DFT results

## Ruddlesden-Popper Sr2TiO4 (space group I4/mmm)
LDA results
remark: doubtful
conduction-band effective mass: 0.59 m0

## Ga2Al2N3P (space group Cm)
r2SCAN results
average volume per atom: 13.0 Å³/atom

## tantalum vanadium germanide (TaV2Ge2) (space group P4/mbm), -1% strain applied along the [100] axis
LDA results
average DOS within approximately ±0.2 eV of the Fermi level: 0.801 states/eV per atom
ΔE vs. the undeformed cell: -1.130 meV atom⁻¹
uniaxial stress (tension positive): 0.062 GPa

## Co-Au-Sn compound Co3Au3Sn2 (space group Pm), +1% strain applied along the [010] axis
PBEsol results
average DOS within approximately ±0.4 eV of the Fermi level: 1.004 states/eV per atom
largest on-site spin moment: 1.177 μ_B
ΔE vs. the undeformed cell: 0.464 meV atom⁻¹
uniaxial stress (tension positive): 0.896 GPa